Simulation summary

Q: What does r²SCAN+rVV10 give for the (001) facet of FeB-type ZrSi (7.9 Å film)?
A: The N(E) within ~0.2 eV of E_F is 0.835 states/eV per atom.

Q: What does PBE+D3(BJ) give for the (001) facet of orthorhombic In (Cmce, no. 64) (7.6 Å film) (remark: doubtful)?
A: The N(E) within ~0.2 eV of E_F is 0.444 states/eV per atom.

Task: estimate the revPBE result for the (11-20) surface of WP (P-6m2) (6.4 Å film).
Answer: N(E) within ~0.2 eV of E_F 0.567 states/eV per atom

Q: What does PBEsol give for the (001) facet of monoclinic Pt3Au (C2/c, no. 15) (6.9 Å film)?
A: The N(E) within ~0.2 eV of E_F is 1.567 states/eV per atom.

Task: estimate the r2SCAN result for the (100) facet of tetragonal SrPtGe3 (I4mm, no. 107) (4.5 Å film).
Answer: N(E) within ~0.2 eV of E_F 0.603 states/eV per atom

Task: estimate the PBE+D3(BJ) result for monoclinic SbTaSe4 (Cm, no. 8).
Answer: N(E) within ~0.2 eV of E_F 0.338 states/eV per atom

Task: estimate the PBE result for L11 PtPd.
Answer: N(E) within ~0.2 eV of E_F 1.946 states/eV per atom and Fermi velocity averaged over the Fermi surface 3.305 10⁵ m/s

Task: estimate the LDA result for the (111) facet of Nb (10.5 Å film).
Answer: N(E) within ~0.2 eV of E_F 1.296 states/eV per atom

Task: estimate the rSCAN result for the (0001) surface of hcp Rh (P63/mmc) (15.2 Å film).
Answer: N(E) within ~0.2 eV of E_F 1.719 states/eV per atom

Task: estimate the PBE result for the (110) facet of L10 AuAg (P4/mmm, no. 123) (4.1 Å film).
Answer: N(E) within ~0.2 eV of E_F 0.345 states/eV per atom

Task: estimate the PBE result for the (0001) facet of 4H-Ag (P63/mmc, no. 194) (4.7 Å film) (remark: doubtful).
Answer: N(E) within ~0.2 eV of E_F 0.301 states/eV per atom

Q: What does PBEsol give for rhombohedral RhPt (R-3m, no. 166)?
A: The N(E) within ~0.2 eV of E_F is 1.682 states/eV per atom and the Fermi velocity averaged over the Fermi surface is 4.350 10⁵ m/s.

Task: estimate the PBEsol result for trigonal GaAlNAs (P3m1, no. 156).
Answer: N(E) within ~0.2 eV of E_F 0.146 states/eV per atom

Task: estimate the PBEsol result for the (10-10) facet of melonite (NiTe2) (13.3 Å film).
Answer: N(E) within ~0.2 eV of E_F 0.545 states/eV per atom

Task: estimate the r2SCAN result for the (010) surface of Ta3WMo2 (Amm2) (8.0 Å film).
Answer: N(E) within ~0.2 eV of E_F 0.941 states/eV per atom

Q: What does LDA give for Fe4Ni (I4/m)?
A: The N(E) within ~0.2 eV of E_F is 0.837 states/eV per atom, the spin polarisation of the electronic states near the Fermi level is -54.47 % and the largest local magnetic moment (spin contribution) is 2.603 μB.

Q: What does PBE+D3(BJ) give for antifluorite Mg2Sn (Fm-3m, no. 225) (remark: doubtful)?
A: The N(E) within ~0.2 eV of E_F is 0.105 states/eV per atom.

Q: What does MS2 give for hexagonal ReSTe (P63mc, no. 186)?
A: The N(E) within ~0.2 eV of E_F is 0.756 states/eV per atom.

Task: estimate the PBE+D3(BJ) result for TiSSe (P63mc).
Answer: N(E) within ~0.2 eV of E_F 0.259 states/eV per atom

Task: estimate the PBE result for the (100) surface of NbSiAs (P4/nmm) (13.9 Å film).
Answer: N(E) within ~0.2 eV of E_F 0.368 states/eV per atom

Task: estimate the WC result for orthorhombic IrNiGaBi (Pmn21, no. 31).
Answer: N(E) within ~0.2 eV of E_F 0.508 states/eV per atom

Q: What does LDA give for the (11-20) facet of hexagonal YSc (P-6m2, no. 187) (5.2 Å film)?
A: The N(E) within ~0.2 eV of E_F is 2.166 states/eV per atom.

Task: estimate the LDA result for the (110) facet of cubic Sc2ZnAl (Fm-3m, no. 225) (9.4 Å film) (remark: doubtful).
Answer: N(E) within ~0.2 eV of E_F 0.917 states/eV per atom

Task: estimate the r2SCAN result for the (110) facet of orthorhombic HfCoIrSi2 (Cmme, no. 67) (9.5 Å film).
Answer: N(E) within ~0.2 eV of E_F 0.448 states/eV per atom, spin polarisation of the electronic states near the Fermi level -7.77 % and largest local magnetic moment (spin contribution) 0.825 μB

Task: estimate the PW91 result for orthorhombic TaTiSi2 (Cmmm, no. 65).
Answer: N(E) within ~0.2 eV of E_F 0.533 states/eV per atom

Task: estimate the PBEsol result for the (100) facet of orthorhombic TiNiSi2 (Pmn21, no. 31) (5.7 Å film).
Answer: N(E) within ~0.2 eV of E_F 0.720 states/eV per atom

Task: estimate the PBE+D2 result for the (001) facet of tetragonal RuO2 (P42/mnm, no. 136) (6.2 Å film).
Answer: N(E) within ~0.2 eV of E_F 0.576 states/eV per atom

Q: What does PBE give for the (100) facet of orthorhombic TiCu (Pnma, no. 62) (10.4 Å film)?
A: The N(E) within ~0.2 eV of E_F is 1.395 states/eV per atom.

Task: estimate the PBEsol result for a (110) film of PtNiZn2 (about 9 Å thick ({101} on the underlying tetragonal axes), with Cu for the outermost Ni).
Answer: N(E) within ~0.2 eV of E_F 0.308 states/eV per atom

Q: What does PBE give for the (110) facet of cubic PdFe3 (Fm-3m, no. 225) (8.3 Å film)?
A: The N(E) within ~0.2 eV of E_F is 0.895 states/eV per atom, the spin polarisation of the electronic states near the Fermi level is -65.91 % and the largest local magnetic moment (spin contribution) is 2.998 μB.

Q: What does PBE give for orthorhombic NiSi (Pmmn, no. 59)?
A: The N(E) within ~0.2 eV of E_F is 0.274 states/eV per atom and the Fermi velocity averaged over the Fermi surface is 5.780 10⁵ m/s.

Task: estimate the r2SCAN result for the (11-20) facet of rhombohedral WMoN (R3m, no. 160) (7.2 Å film).
Answer: N(E) within ~0.2 eV of E_F 0.737 states/eV per atom